Simulation summary

Crystal  Symmetry  experimental value  Theory  Result
trigonal Ga3Fe2Mn4  P-3m1, trigonal  -  DFT-r2SCAN  mass density 7.34 g/cm³; energy relative to the most stable decomposition products 52 meV per atom; E_coh 3.55 eV atom⁻¹; DOS at EF 0.57 per eV per atom
tetragonal CuGd2O4  I4/mmm, tetragonal  -  DFT-r2SCAN  mass density 8.22 g/cm³; energy relative to the most stable decomposition products 4 meV per atom; E_coh 6.19 eV atom⁻¹
trigonal LaGeBO5  P3_1, trigonal  -  DFT-r2SCAN  mass density 5.15 g/cm³; energy relative to the most stable decomposition products -5 meV per atom; E_coh 6.30 eV atom⁻¹
cubic pyrochlore Nb2Cd2O7  -  density 6.28 g/cm³ (cubic, 298 K)  DFT-r2SCAN  mass density 6.19 g/cm³; energy relative to the most stable decomposition products 13 meV per atom; E_coh 5.52 eV atom⁻¹
orthorhombic CdAsP  I2_12_12_1, orthorhombic  -  r²SCAN+rVV10  mass density 5.17 g/cm³; energy relative to the most stable decomposition products 24 meV per atom; E_coh 2.78 eV atom⁻¹
monoclinic Nb2Se2S  P2_1/m, monoclinic  -  DFT-r2SCAN  mass density 6.24 g/cm³; energy relative to the most stable decomposition products 50 meV per atom; E_coh 5.27 eV atom⁻¹; DOS at EF 0.46 per eV per atom
Zn2SiO4  R-3  density 4 g/cm³ (willemite, specific gravity)  DFT-r2SCAN  mass density 4.26 g/cm³; energy relative to the most stable decomposition products -33 meV per atom; E_coh 4.97 eV atom⁻¹
Ag2HgGeTeSe3  Cm  -  r²SCAN+rVV10  mass density 6.53 g/cm³; energy relative to the most stable decomposition products 30 meV per atom; E_coh 2.90 eV atom⁻¹
FeSi-type RuSi  P2_13, cubic  density 8.25 g/cm³ (FeSi type)  DFT-r2SCAN  mass density 8.24 g/cm³; energy relative to the most stable decomposition products -77 meV per atom; E_coh 6.13 eV atom⁻¹
trigonal CoTe2  P-3m1, trigonal  CoTe2 (marcasite, Pnnm): density 8 g/cm³ (from X-ray cell), cohesive energy 3.1 eV per atom (atomization enthalpy at 298 K, emf cell)  r²SCAN+rVV10  mass density 7.74 g/cm³; energy relative to the most stable decomposition products 21 meV per atom; E_coh 3.50 eV atom⁻¹; DOS at EF 0.45 per eV per atom
trigonal AlSiCN  P3m1, trigonal  -  r²SCAN+rVV10  mass density 3.25 g/cm³; energy relative to the most stable decomposition products 39 meV per atom; E_coh 6.23 eV atom⁻¹
orthorhombic ThGe2  Cmmm, orthorhombic  ThGe2 (phase not stated): density 8.64 g/cm³ (theoretical)  DFT-r2SCAN  mass density 8.89 g/cm³; energy relative to the most stable decomposition products -51 meV per atom; E_coh 5.23 eV atom⁻¹; DOS at EF 0.32 per eV per atom